{"formula": "Cu₃TaPdTe₄", "sg": "P4̄3m", "case": "temperature: 300, bands: hse06, carriers: electrons, doping: 19", "xc": "AMSET (r²SCAN's bands fitted to HSE06's, with spin-orbit coupling)", "electron POP scattering rate at 300 K (undoped crystal) [per ps]": 12.2, "Seebeck coefficient calculated with AMSET at 300 K and an electron concentration of 10¹⁹ cm⁻³ [uV/K]": -483}
{"formula": "PbHf₂O₅", "sg": "Amm2", "xc": "HSE06", "magnetization M [μB/atom]": 0.0}
{"formula": "HfB₁₂", "sg": "Fm3̄m", "xc": "PBEsol", "heat of formation [eV atom⁻¹]": -0.2}
{"formula": "RaZnCl₄", "sg": "I4₁/a", "xc": "time-dependent LDA", "position of the main maximum of −Im(1/ε) in TD-DFT [eV]": 22.3}
{"formula": "Cr₂Se₃", "sg": "R3̄c", "xc": "r²SCAN+rVV10", "electron effective mass for density of states calculations [mₑ]": 2.76, "lightest principal electron mass [mₑ]": 0.91, "electron effective mass in the heaviest direction [mₑ]": 1.86, "interband spacing to the next-higher band at the electron band edge [eV]": 0.36, "DOS effective mass m_d* for holes [mₑ]": 0.22, "smallest principal effective mass of holes [mₑ]": 0.30}
{"formula": "TlAu(SeO4)2", "sg": "C2/m", "xc": "r²SCAN", "calculated band gap [eV]": 1.5}
{"formula": "Li₂CdGeO₄", "sg": "Pmn2₁", "case": "temperature: 300", "xc": "Boltzmann equation in PET-MAD, on a structure that the potential relaxed and DFT didn't", "direction-averaged lattice thermal conductivity at 300 K from the phonon BTE with a machine-learning interatomic potential [W/(m K)]": 6.49, "lattice thermal conductivity along the most conductive direction at 300 K from the Boltzmann transport equation with a machine-learned potential [W/(m K)]": 9.07, "smallest eigenvalue of κ_lat (ML potential, phonon BTE, T = 300 K) [W/(m K)]": 4.42, "ratio of maximum to minimum directional lattice thermal conductivity at 300 K from the Boltzmann transport equation with a machine learning interatomic potential": 2.05, "mean phonon thermal conductivity κ_ph at 300 K for isotopically pure material (Boltzmann transport, machine-learned force field) [W/(m K)]": 6.67, "MLIP-BTE average phonon linewidth normalized by frequency at 300 K [%]": 1.7}
{"formula": "Ba₃SrTi₃GeO₁₂", "sg": "P2₁", "xc": "r²SCAN", "theoretical density [g cm⁻³]": 6.09, "crystal binding energy relative to isolated atoms [eV atom⁻¹]": 6.16}